DFT results

| Crystal | Space group | Theory | Result |
|---|---|---|---|
| La2Th2C3 | R-3m, no. 166 | r2SCAN | E_surf for the lowest-energy termination of the most easily formed face 0.44 J m-2; Φ (lowest-energy face, lowest-energy termination) 3.39 eV |
| Ba3Al2Si2 | Immm, no. 71 | r2SCAN+rVV10 | E_surf for the lowest-energy termination of the most easily formed face 0.42 J m-2; Φ (lowest-energy face, lowest-energy termination) 1.80 eV |
| Pt3Te2 | R32, no. 155 | r2SCAN | E_surf for the lowest-energy termination of the most easily formed face 0.44 J m-2; Φ (lowest-energy face, lowest-energy termination) 4.63 eV |
| TiAuAl2 | P4/mmm, no. 123 | r2SCAN | E_surf for the lowest-energy termination of the most easily formed face 1.24 J m-2; Φ (lowest-energy face, lowest-energy termination) 4.96 eV |
| Ca2RhZn | P2_1/m, no. 11 | r2SCAN | E_surf for the lowest-energy termination of the most easily formed face 0.47 J m-2; Φ (lowest-energy face, lowest-energy termination) 2.52 eV |
| ScRu2Sb | Fm-3m, no. 225 | r2SCAN+rVV10 | E_surf for the lowest-energy termination of the most easily formed face 1.61 J m-2 |
| Zr4GeSi7 | P-1, no. 2 | r2SCAN | E_surf for the lowest-energy termination of the most easily formed face 1.32 J m-2 |
| InZr4Se8 | R-3m | r2SCAN | E_surf for the lowest-energy termination of the most easily formed face 0.04 J m-2 |
| La3AlGe3 | Imm2, no. 44 | r2SCAN+rVV10 | E_surf for the lowest-energy termination of the most easily formed face 0.98 J m-2; Φ (lowest-energy face, lowest-energy termination) 3.38 eV |
| Y4GeTe3 | Cmmm | r2SCAN+rVV10 | E_surf for the lowest-energy termination of the most easily formed face 0.50 J m-2; Φ (lowest-energy face, lowest-energy termination) 2.94 eV |
| Y6Al3O | Cmc21 | r2SCAN | E_surf for the lowest-energy termination of the most easily formed face 0.94 J m-2; Φ (lowest-energy face, lowest-energy termination) 3.11 eV |
| Sc6As5Se | C2/m, no. 12 | r2SCAN | E_surf for the lowest-energy termination of the most easily formed face 0.70 J m-2; Φ (lowest-energy face, lowest-energy termination) 3.83 eV |
| Ba2NbO4 | I4/mmm | r2SCAN | E_surf for the lowest-energy termination of the most easily formed face 0.49 J m-2; Φ (lowest-energy face, lowest-energy termination) 2.23 eV |
| Ca2CuSi3 | Fmmm, no. 69 | r2SCAN | E_surf for the lowest-energy termination of the most easily formed face 0.92 J m-2 |
| Pt3Te8 | R-3, no. 148 | r2SCAN+rVV10 | E_surf for the lowest-energy termination of the most easily formed face 0.31 J m-2; Φ (lowest-energy face, lowest-energy termination) 4.78 eV |
| rock-salt titanium nitride | - | r2SCAN+rVV10 | E_surf for the lowest-energy termination of the most easily formed face 1.82 J m-2; Φ (lowest-energy face, lowest-energy termination) 2.81 eV |
| HfTaAs | Pnma | r2SCAN | E_surf for the lowest-energy termination of the most easily formed face 1.61 J m-2 |
| La3ZrO | Pm-3m, no. 221 | r2SCAN+rVV10 | E_surf for the lowest-energy termination of the most easily formed face 0.84 J m-2; Φ (lowest-energy face, lowest-energy termination) 2.61 eV |
| NiRhBi2 | P-3m1, no. 164 | r2SCAN | E_surf for the lowest-energy termination of the most easily formed face 0.44 J m-2; Φ (lowest-energy face, lowest-energy termination) 4.15 eV |
| Y5BS4 | I4/m, no. 87 | r2SCAN+rVV10 | E_surf for the lowest-energy termination of the most easily formed face 0.94 J m-2; Φ (lowest-energy face, lowest-energy termination) 2.59 eV |
| Ti4C3N | R-3m, no. 166 | r2SCAN | E_surf for the lowest-energy termination of the most easily formed face 1.66 J m-2; Φ (lowest-energy face, lowest-energy termination) 3.88 eV |
| ZrSnTe | P4/nmm, no. 129 | r2SCAN+rVV10 | E_surf for the lowest-energy termination of the most easily formed face 0.56 J m-2; Φ (lowest-energy face, lowest-energy termination) 4.74 eV |
| ZrMoAl | Amm2, no. 38 | r2SCAN | E_surf for the lowest-energy termination of the most easily formed face 1.65 J m-2 |
| Sc3CuGa2 | P-3m1 | r2SCAN | E_surf for the lowest-energy termination of the most easily formed face 1.34 J m-2 |